First-principles data

| Crystal | Symmetry | Case | Method | Remark | Result |
|---|---|---|---|---|---|
| Al₂Ti₂O₇ | C2/c | under uniaxial strain of +2.25% in the [001] direction, other dimensions fixed | rigid-ion Morse (force field) | - | strain-induced change in total energy 4.465 meV per atom; stress along the uniaxial loading direction (positive for tension) 5.204 GPa |
| CaGeO₃ wollastonite | P1̄ | (001)-plane biaxial strain: +2.4% | rigid-ion Morse (force field) | - | strain-induced change in total energy 7.890 meV per atom; mean in-plane stress (negative in compression) 3.545 GPa |
| Ruddlesden-Popper Ca₃Ti₂O₇ | - | (001)-plane biaxial strain: -0.75% | PBEsol | - | strain-induced change in total energy 1.176 meV per atom; mean in-plane stress (negative in compression) -2.069 GPa |
| Sn₄SSe₃ | C2/m | under uniaxial strain of -0.8% in the [001] direction | r2SCAN | - | strain-induced change in total energy 0.369 meV per atom; stress along the uniaxial loading direction (positive for tension) -0.491 GPa |
| Y₄ZnPdAu₂Al₈ | Cm | under uniaxial strain of +3% in the [001] direction, other dimensions fixed | PET-OMat-S (machine-learned potential) | - | strain-induced change in total energy 7.977 meV per atom; stress along the uniaxial loading direction (positive for tension) 4.172 GPa |
| Li₂BaSiO₄ | I4̄2m | (100)-plane biaxial strain: +2% | PBEsol+D3(BJ) | - | strain-induced change in total energy 3.923 meV per atom; mean in-plane stress (negative in compression) 2.683 GPa |
| Sc5AlGaN7 | R3m | -1.5% biaxial strain in the (0001) plane | r2SCAN | - | strain-induced change in total energy 8.564 meV per atom; mean in-plane stress (negative in compression) -8.411 GPa |
| AuCu | Pm3̄m | (001)-plane biaxial strain: +1.2% | SG4 | doubtful: the k-mesh, or the interpolation on it, may be too coarse | strain-induced change in total energy -1.086 meV per atom |
| Ta₃WAl₁₂ | Immm | biaxially strained by +3% in the (001) plane, cell otherwise fixed | SevenNet-l3i5 (machine-learned potential) | - | strain-induced change in total energy 25.05 meV per atom; mean in-plane stress (negative in compression) 7.882 GPa |
| kyanite (Al₂SiO₅) | - | (100)-plane biaxial strain: -3.6% | PBEsol | doubtful: two programs disagree under PBEsol | strain-induced change in total energy 32.96 meV per atom |
| delafossite YCuO₂ | R3̄m | (101̄0)-plane biaxial strain: -1.2% | r2SCAN | - | strain-induced change in total energy 3.948 meV per atom; mean in-plane stress (negative in compression) -3.282 GPa |
| LuTaO4 | Cmc21 | +3% uniaxial strain along [001] | PET-MAD-S 1.6+D3(BJ) (machine-learned potential) | - | strain-induced change in total energy 7.249 meV per atom; stress along the uniaxial loading direction (positive for tension) 6.081 GPa |
| La₈As₄Sb₃P | I4/mmm | under uniaxial strain of +3% in the [001] direction | r2SCAN | - | strain-induced change in total energy 10.88 meV per atom; stress along the uniaxial loading direction (positive for tension) 3.495 GPa |
| CrMoPt2Ni12 | Cmmm | +3% shear strain between [001] and [010] | MACE-MPA-0 (machine-learned potential) | - | strain-induced change in total energy 1.942 meV per atom; σ_shear 1.726 GPa |
| Ta₂Co₂Al | P4/mbm | (001)-plane biaxial strain: +1.5% | PBEsol | doubtful | strain-induced change in total energy 4.714 meV per atom |
| GaBN₂ | P3m1 | (0001)-plane biaxial strain: +1% | MACE-MPA-0 (machine-learned potential) | - | strain-induced change in total energy 2.245 meV per atom; mean in-plane stress (negative in compression) 4.066 GPa |